DFT results

| crystal | space group | system | method | remark | result |
|---|---|---|---|---|---|
| Y₄RuPt₃ | P4/mmm | - | PET-OMat-S (machine-learned potential) | - | compression modulus 109 GPa |
| PtAg5 | P4/mmm | (110) surface, 6.0 Å film | GGA-PBEsol | - | surface formation energy 1.31 J/m2 |
| Mg₃WRh₄ | I4/mmm | neutral rhodium vacancy, 32-atom simulation cell | r²SCAN | - | density of states within about 0.4 eV of the Fermi energy 0.410 states/eV per atom |
| TiCoAl₂ | R3m | - | EAM (force field) | doubtful: it relaxed to a cell whose proportions differ from the given one's by over 8% | atomic volume 15.5 Å3/atom |
| CrN₂ | P-6m2 | neutral interstitial nitrogen, 36-atom simulation cell | r2SCAN+rVV10 | - | net spin magnetization integrated over the cell 1 μB; maximum site-projected spin moment 0.398 μB |
| SrCaPd₂P₂ | Pmm2 | - | MACE-MPA-0 (machine-learned potential) | - | modulus of rigidity (Hill average) 32.45 GPa; E_Hill 85.01 GPa; maximum zone-centre vibrational frequency of the computational cell 289.5 cm^-1; Poisson's ratio νH in the Hill approximation 0.310; longitudinal sound velocity vl (polycrystalline) 4.724 km s⁻¹; polycrystalline transverse sound velocity 2.480 km s⁻¹ |
| thortveitite (Sc2Si2O7) | C2/m | Ni substituting for Sc, 1 in 6 | PBEsol+SOC | - | net spin magnetization integrated over the cell 1.013 μB; maximum site-projected spin moment 0.845 μB; maximum absolute local orbital moment 0.064 μB |
| Rh5In6 | Immm | - | PET-MAD-S 1.6 (machine-learned potential) | - | compression modulus 124 GPa |